Within SCAN, a neutral In vacancy (site 2 of 2) in InAlGaN3 [Pmm2] (24-atom cell) is found to have a total magnetization of the cell of 3 μB and a highest spin moment of any atom of 0.527 μB.

Within BLYP, the neutral germanium vacancy (V(Ge)) in GeSi3O8 [P2/m] (cell size N_atoms = 72) (remark: doubtful: the moment doesn't fit the electron count, so bands are partly filled on this k-mesh) is found to have a total magnetization of the cell of 2.707 μB and a highest spin moment of any atom of 0.281 μB.

The neutral mercury vacancy (V(Hg)) in HgSnCO [R3m] (cell size N_atoms = 64) was studied in r²SCAN (remark: doubtful: the moment doesn't fit the electron count, so bands are partly filled on this k-mesh), where its total magnetization of the cell equals 1.5 μB and its highest spin moment of any atom equals 0.570 μB.

Substitutional rhenium on the molybdenum site (Re(Mo)) (site 1 of 2) in WMo3S8 [P-6m2] (doped with 11.1% rhenium) was studied in PBE+D3(BJ) (remark: doubtful), where its total magnetization of the cell equals 0.432 μB and its highest spin moment of any atom equals 0.178 μB.

Substitutional manganese on the ruthenium site (Mn(Ru)) (next to 1 Ge, 6 Ru and 6 Si) in Ru4GeSi3 [R3] (doped with 12.5% manganese) was studied in r²SCAN (remark: doubtful: the moment doesn't fit the electron count, so bands are partly filled on this k-mesh), where its total magnetization of the cell equals 4.43 μB and its highest spin moment of any atom equals 3.546 μB.

The neutral hafnium vacancy (V(Hf)) (site 2 of 2) in Hf3ZrO8 [P-4m2] (cell size N_atoms = 48) was studied in GGA-PBEsol, where its total magnetization of the cell equals 4 μB and its highest spin moment of any atom equals 0.574 μB.

The neutral boron vacancy (V(B)) in cubic boron monoarsenide (cell size N_atoms = 54) was studied in GGA-PBE (remark: doubtful), where its total magnetization of the cell equals 0.174 μB and its highest spin moment of any atom equals 0.015 μB.

A neutral S-on-W antisite in WMoS2Se2 [Cm] (36-atom cell) was studied in r2SCAN+rVV10 (remark: doubtful: the moment doesn't fit the electron count, so bands are partly filled on this k-mesh), where its total magnetization of the cell equals 0.667 μB and its highest spin moment of any atom equals 0.095 μB.

Substitutional sulfur on the fluorine site (S(F)) in α-gallium(III) fluoride (doped with 4.17% sulfur) was studied in GGA-PBEsol, where its total magnetization of the cell equals 1 μB and its highest spin moment of any atom equals 0.476 μB.

Within GGA-PBEsol, substitutional fluorine on the oxygen site (F(O)) (site 1 of 6) in MgI2O6 [P21] (doped with 8.33% fluorine) is found to have a total magnetization of the cell of 1 μB and a highest spin moment of any atom of 0.153 μB.

Within PBE+D3(BJ), substitutional niobium on the molybdenum site (Nb(Mo)) in 2H-molybdenum(IV) selenide (doped with 25% niobium and biaxially strained by +3% in the (0001) plane) (remark: doubtful: the moment doesn't fit the electron count, so bands are partly filled on this k-mesh) is found to have a total magnetization of the cell of 0.531 μB and a highest spin moment of any atom of 0.321 μB.

Within GGA-PBE, a neutral H interstitial in Li2ClBr [P4/mmm] (32-atom cell) is found to have a total magnetization of the cell of 1 μB and a highest spin moment of any atom of 0.218 μB.

Within GGA-PBEsol, substitutional nitrogen on the oxygen site (N(O)) (next to 1 Ta) in Sr4AlTaO8 [C2/m] (doped with 6.25% nitrogen) is found to have a total magnetization of the cell of 1 μB and a highest spin moment of any atom of 0.830 μB.

Within GGA-PBEsol, substitutional iodine on the selenium site (I(Se)) (site 1 of 3) in Hf2TiS3Se3 [P3m1] (substituted fraction x = 1/12) (remark: doubtful) is found to have a total magnetization of the cell of 0.000 μB and a highest spin moment of any atom of 0.000 μB.

Within GGA-PBE, substitutional boron on the carbon site (B(C)) in carborundum [I-4m2] ((001)-oriented, in-plane biaxial strain of +1%, 1 of 16 sites doped) (remark: doubtful) is found to have a total magnetization of the cell of 0.212 μB and a highest spin moment of any atom of 0.032 μB.

Substitutional arsenic on the selenium site (As(Se)) in RbLuSe2 [R-3m] (substituted fraction x = 1/14) was studied in PBE+D3(BJ) (remark: doubtful: the moment doesn't fit the electron count, so bands are partly filled on this k-mesh), where its total magnetization of the cell equals 0.871 μB and its highest spin moment of any atom equals 0.417 μB.